DFT results

formula & symmetry & case & theory & remark & result \\
\hline
Sc$_3$InSi$_4$O$_{14}$ & C2 & - & GGA-PBEsol & - & mixing energy relative to In$_2$Si$_2$O$_7$ and Sc$_2$Si$_2$O$_7$ in the C2/m structure 2.512 meV atom⁻¹ \\
ScInAlGaO$_6$ & R3 & - & GGA-PBEsol & - & electron effective mass m* 0.33 m₀ \\
tantalum oxide (Ta$_2$O$_5$) & Cmmm & neutral O monovacancy (site 3 of 3), Ta-rich environment, 28 atoms per supercell & vdW-DF-cx & doubtful: it includes the strain energy of another functional's geometry & formation energy 2.7 eV \\
Mn3Pd2Au & Cmmm & - & MACE-MPA-0 (machine-learned potential) & doubtful: it relaxed to a cell whose proportions differ from the given one's by over 8% & frequency of the lowest Γ-point optical mode (negative values denote imaginary frequencies) 65.14 1/cm \\
Ga$_2$AlP$_2$Sb & P3m1 & (11$\bar{2}$0) face, 8.1 Å thick film & PET-MAD-S 1.6+D3(BJ) (machine-learned potential) & - & surface energy per unit area 0.8 J/m² \\
YInN2 & P4/mmm & - & GGA-PBE & - & lattice constant a 3.411 Å; length of lattice vector c 4.825 Å \\
Co-Pd compound CoPd & R$\bar{3}$m & (11$\bar{2}$0) face, 7.9 Å thick film & PET-OMat-S (machine-learned potential) & - & surface energy per unit area 1.7 J/m² \\
Ge$_2$Si & P3m1 & (11$\bar{2}$0) face, hydrogen-terminated film, 7.9 Å thick & GGA-PBEsol & - & slab thickness between the outermost non-H nuclei 5.968 Å; closest contact distance among atoms other than hydrogen 2.390 Å \\